Computed values

Compound, Symmetry, Case, Method, Remark, Result
tetragonal Pd2AgSn, "P4/mmm, No. 123", -, DFT (LDA), -, density of states within about 0.2 eV of the Fermi energy 0.461 states/eV per atom
cubic YPd4Ag, "F-43m, No. 216", -, hybrid DFT (HSE06), -, density of states within about 0.2 eV of the Fermi energy 0.624 states/eV per atom; Hill-averaged shear modulus G_H 48.21 GPa; isotropic Young's modulus in the Voigt–Reuss–Hill (VRH) scheme 128.7 GPa; elastic stiffness c11 181.3 GPa; elastic stiffness c12 103.6 GPa; elastic stiffness c44 55.71 GPa
orthorhombic Y2Ir2Li, "Immm, No. 71", -, DFT (r2SCAN), -, density of states within about 0.2 eV of the Fermi energy 0.382 states/eV per atom; direction-averaged ω_p 4.103 eV; ρ_0λ averaged over transport directions 18.26 10⁻¹⁶ Ω m²
tetragonal ordered Ge0.75Sn0.25, "P-4m2, No. 115", -, hybrid DFT (HSE06), -, density of states within about 0.2 eV of the Fermi energy 0.011 states/eV per atom
cubic CaYIr4, "F-43m, No. 216", biaxially strained by +3% in the (001) plane, DFT (PBEsol), -, density of states within about 0.2 eV of the Fermi energy 0.911 states/eV per atom; E(ε) − E(0) 24.32 meV/atom; avg. in-plane stress (+ = tension) 7.257 GPa
cubic MnCoNiSn, "F-43m, No. 216", keeping the MnCoNiAl lattice, hybrid DFT (HSE06), -, density of states within about 0.2 eV of the Fermi energy 0.110 states/eV per atom; spin polarisation of the electronic states near the Fermi level 99.57 %; maximum site-projected spin moment 3.928 μB
rhombohedral PtTe, "R3m, No. 160", -, OFR2, -, density of states within about 0.2 eV of the Fermi energy 0.453 states/eV per atom
YCu4Al, F-43m, -, DFT (PBEsol), -, density of states within about 0.2 eV of the Fermi energy 0.145 states/eV per atom; Hill-averaged shear modulus G_H 51.50 GPa; isotropic Young's modulus in the Voigt–Reuss–Hill (VRH) scheme 135.7 GPa; elastic stiffness c11 173.6 GPa; elastic stiffness c12 99.13 GPa; elastic stiffness c44 64.01 GPa
cubic K2BiRuO6, "Fm-3m, No. 225", -, SCAN, "doubtful: the run may have ended in a false, metastable or unconverged electronic or spin state", density of states within about 0.2 eV of the Fermi energy 0.777 states/eV per atom; maximum site-projected spin moment 0.001 μB
tetragonal TiRhNi2, "I4/mmm, No. 139", -, DFT (r2SCAN), -, density of states within about 0.2 eV of the Fermi energy 0.630 states/eV per atom; ⟨v_F⟩ 2.694 10⁵ m/s; spin polarisation of the electronic states near the Fermi level -48.66 %; maximum site-projected spin moment 0.519 μB
Sc2N, R-3m, -, rMS-RPBEl, -, density of states within about 0.2 eV of the Fermi energy 0.747 states/eV per atom; energy relative to the P63mc phase 3.20 meV/atom
tetragonal RhPt3Zn4, "P4/mmm, No. 123", -, DFT (r2SCAN), -, density of states within about 0.2 eV of the Fermi energy 0.197 states/eV per atom
hexagonal WMoTaC3, "P-6, No. 174", -, hybrid DFT (HSE06), -, density of states within about 0.2 eV of the Fermi energy 0.288 states/eV per atom
tetragonal Mn3Co4Ge, "I4/mmm, No. 139", "+1.6% biaxial strain in (100), no Poisson relaxation", DFT (PBEsol), -, density of states within about 0.2 eV of the Fermi energy 0.603 states/eV per atom; spin polarisation of the electronic states near the Fermi level 97.94 %; maximum site-projected spin moment 2.943 μB; E(ε) − E(0) 9.246 meV/atom; avg. in-plane stress (+ = tension) 7.856 GPa
tetragonal AlCdPt2In2, "P-4m2, No. 115", keeping the MgCdPt2In2 lattice, r²SCAN+SOC, -, density of states within about 0.2 eV of the Fermi energy 0.370 states/eV per atom
GaAuBi2, R3m, -, DFT (PBEsol), -, density of states within about 0.2 eV of the Fermi energy 0.538 states/eV per atom; ⟨v_F⟩ 5.965 10⁵ m/s